Simulation summary

A neutral Zn self-interstitial in Cr4ZnGaS8 (No. 119) (pure-element reservoirs, 28-atom supercell) was studied in DFT-HSE06 (remark: doubtful: it includes the strain energy of another functional's geometry), where its E_form equals 1.67 eV.
Within r2SCAN+D4, neutral antisite In on the As sublattice (site 3 of 6) in In8PAs6Sb (No. 8) (pure-element reservoirs, 32-atom supercell) (remark: doubtful: it includes the strain energy of another functional's geometry) is found to have an E_form of 1.99 eV.
A neutral Ga vacancy (site 2 of 3) in Ba4Ga3Ge (Pmm2) (32-atom cell, from the pure elements) was studied in DFT-HSE06 (remark: doubtful: it includes the strain energy of another functional's geometry), where its E_form equals 1.16 eV.
Within vdW-DF2, a neutral Ba vacancy in Ba2V5O9 (No. 123) (pure-element reservoirs, 32-atom supercell) (remark: doubtful: it includes the strain energy of another functional's geometry) is found to have an E_form of 5.08 eV.
Neutral antisite As on the Mo sublattice (site 1 of 2) in K2Mo3As3 (No. 187) (pure-element reservoirs, 32-atom supercell) was studied in DFT-r2SCAN, where its E_form equals 1.36 eV.
Neutral antisite Cu on the Pt sublattice (next to 4 Cu and 8 Pt) in Pt3Cu (No. 65) (32-atom simulation cell, Cu-rich chemical potentials) was studied in PET-OMAD-S (machine-learned potential), where its E_form equals -0.20 eV.
A neutral Si vacancy (site 2 of 2) in GeSiO4 (No. 47) (pure-element reservoirs, 48-atom supercell) was studied in SCAN (remark: doubtful: it includes the strain energy of another functional's geometry), where its E_form equals 15.12 eV.
Neutral interstitial O in Si (elemental silicon) (No. 12) (pure-element reservoirs, 54-atom supercell) was studied in DFT-r2SCAN, where its E_form equals -3.34 eV.
A neutral Sc vacancy (site 2 of 3) in Sc5Sb4Bi (No. 71) (pure-element reservoirs, 30-atom supercell) was studied in DFT-PBEsol, where its E_form equals 3.80 eV.
Within DFT-r2SCAN, neutral antisite Mg on the Al sublattice (12-fold site) in SrMg7Al5 (No. 8) (pure-element reservoirs, 26-atom supercell) is found to have an E_form of 0.01 eV.
A neutral Cu vacancy (site 1 of 2) in Cu4ZnAl3 (Pmma) (32-atom cell, from the pure elements) was studied in DFT-HSE06 (remark: doubtful: it includes the strain energy of another functional's geometry), where its E_form equals 0.47 eV.
Neutral interstitial O in Zr3SSe5 (No. 156) (pure-element reservoirs, 36-atom supercell) was studied in r2SCAN+rVV10, where its E_form equals -1.56 eV.
Within DFT-r2SCAN, a neutral Fe-on-Pt antisite in Fe2CoPt (I-4m2) (36-atom cell, from the pure elements) is found to have an E_form of 0.71 eV.
Within MACE-MPA-0 (machine-learned potential), a neutral La vacancy (next to 4 As and 2 Se) in La4As3Se (No. 13) (pure-element reservoirs, 32-atom supercell) is found to have an E_form of 4.19 eV.
Within PET-MAD-S 1.6 (machine-learned potential), a neutral Pd-on-Nb antisite (next to 9 Nb and 5 Pd) in Nb5Pd2 (I4/mmm) (35-atom cell, Nb-rich) is found to have an E_form of 0.77 eV.
A neutral O interstitial in LaTaN2O (Pbcm) (40-atom cell, from the pure elements) was studied in DFT-PBEsol, where its E_form equals -0.41 eV.
Within PET-OMat-S (machine-learned potential), a neutral B-on-Co antisite (3-fold site) in CeCo12B6 (R-3m) (38-atom cell, from the pure elements) is found to have an E_form of 1.10 eV.
Within DFT-PBEsol, a neutral Ge vacancy (next to 1 S, 3 Se and 2 Te) in Ge5S2Se2Te (Cm) (30-atom cell, from the pure elements) is found to have an E_form of 0.51 eV.
A neutral Ti vacancy (next to 10 Al and 2 Ti) in Ti3TaPt2Al6 (No. 44) (pure-element reservoirs, 24-atom supercell) was studied in r2SCAN+rVV10+SOC (remark: doubtful: it includes the strain energy of another functional's geometry), where its E_form equals 2.65 eV.
A neutral Zr vacancy in Zr4Co7Ge6 (Im-3m) (34-atom cell, from the pure elements) was studied in DFT-r2SCAN, where its E_form equals 3.59 eV.
A neutral Fe vacancy in Fe2GaSi (No. 123) (pure-element reservoirs, 32-atom supercell) was studied in DFT-r2SCAN (remark: doubtful), where its E_form equals -0.21 eV.
Within SevenNet-0+D3(BJ) (machine-learned potential), neutral interstitial Cu in SrRhO6I (No. 149) (pure-element reservoirs, 27-atom supercell) is found to have an E_form of 1.19 eV.
Neutral antisite As on the P sublattice in Al2PAs (No. 166) (pure-element reservoirs, 32-atom supercell) was studied in DFT-HSE06 (remark: doubtful: it includes the strain energy of another functional's geometry), where its E_form equals 0.25 eV.
Within OFR2, a neutral Mo vacancy in Be12Mo (I4/mmm) (52-atom cell, Mo-rich) (remark: doubtful: it includes the strain energy of another functional's geometry) is found to have an E_form of 3.32 eV.
Within MACE-MPA-0 (machine-learned potential), a neutral K vacancy in K3AuSe2 (No. 167) (pure-element reservoirs, 24-atom supercell) is found to have an E_form of 1.87 eV.
Within DFT-HSE06, a neutral Sc vacancy in Sc6Ga2O (No. 225) (pure-element reservoirs, 36-atom supercell) (remark: doubtful: it includes the strain energy of another functional's geometry) is found to have an E_form of 0.64 eV.
Neutral antisite Co on the Ni sublattice in Co2NiAl3 (No. 156) (pure-element reservoirs, 54-atom supercell) was studied in DFT-r2SCAN (remark: doubtful: the cells may differ in a second way, such as a distortion that only some of them made, so their differences needn't come from the stated change), where its E_form equals 0.37 eV.
Within r2SCAN+rVV10, a neutral Zn vacancy (12-fold site) in Mg7YZn5 (No. 8) (pure-element reservoirs, 26-atom supercell) is found to have an E_form of 1.43 eV.
Within r2SCAN+D3(BJ), a neutral Zr-on-Sn antisite in Zr5Sn3S (P63/mcm) (36-atom cell, from the pure elements) (remark: doubtful: it includes the strain energy of another functional's geometry) is found to have an E_form of 2.54 eV.
A neutral C interstitial in LaFeRuGe2 (I-4m2) (25-atom cell, from the pure elements) was studied in DFT-HSE06 (remark: doubtful: it includes the strain energy of another functional's geometry), where its E_form equals 1.15 eV.
Within DFT-HSE06, a neutral C vacancy (5-fold site) in DyAl3C3 (No. 194) (pure-element reservoirs, 42-atom supercell) (remark: doubtful: it includes the strain energy of another functional's geometry) is found to have an E_form of -5.20 eV.
Within BEEF-vdW, a neutral Hf vacancy in MgMnHfSe4 (Imma) (28-atom cell, from the pure elements) (remark: doubtful: it includes the strain energy of another functional's geometry) is found to have an E_form of 4.82 eV.